We ran DFT-PBEsol on ZrTaAl (Imma) and found that its ρ(300 K) is 56.5 μΩ·cm. When Li2GeSe3 (Imm2) is calculated with DFT-HSE06 (remark: without LO-TO splitting), the maximum zone-center phonon frequency (no LO-TO splitting) is 360 1/cm. We ran optB86b-vdW on Ti2Pt2S3Se5 (Pm) (uniaxially strained by +2.25% along [001], zero transverse strain) and found that its electronic density of states near the Fermi level (within about 0.4 eV) is 0.302 states/eV per atom. We ran MACE-MPA-0+D3(BJ) (machine-learned potential) on Mg2CdZnO4 (I-42m) (biaxially strained by +2.4% in the (001) plane) and found that its mean atomic volume is 13.0 A^3/atom. When Pt2TeS3 (P-3m1) is calculated with rVV10 (remark: doubtful: the cell and its end members may not have kept one structure), the excess enthalpy over a mechanical mixture of P-3m1 PtS2 and P-3m1 PtTe2 is 28.31 meV atom⁻¹. We ran r²SCAN+D3(BJ) on MgAg2SiS4 (I-42m) and found that its min. optical phonon freq. at Γ (imag. as negative) is 49.00 1/cm, its mean clamped-ion dielectric constant is 5.314, its static refractive index n(0) averaged over directions is 2.305 and its birefringence Δn (ne − no) is 0.147. Experiment gives Cu3SbS4 (I-42m) a band gap of 0.74 eV (famatinite, 298 K). We ran HISS on famatinite Cu3SbS4 (remark: doubtful) and found that its calculated minimum vertical band gap is 0.855 eV. When Sr2AgAl (P4/mmm) is calculated with DFT-PBEsol, the min. optical phonon freq. at Γ (imag. as negative) is 77.14 1/cm. We ran PET-OMat-S (machine-learned potential) on HfZrIr2As2 (P-4m2) and found that its incompressibility is 168 GPa. We ran SevenNet-0 (machine-learned potential) on Zr2Ti3Ir (R-3m) (remark: without LO-TO splitting) and found that its maximum zone-center phonon frequency (no LO-TO splitting) is 239 1/cm. When Hg4SSeTe2 (I-42m) (-2.4% strain applied along the [110] axis) is calculated with optB88-vdW, the strain-induced change in total energy is 1.904 meV atom⁻¹ and the uniaxial stress (tension positive) is -0.756 GPa. We ran DFT-r2SCAN on NbAu (Cmme) and found that its e-ph coupling constant is 0.537 and its electron MFP at 300 K is 6.862 nm.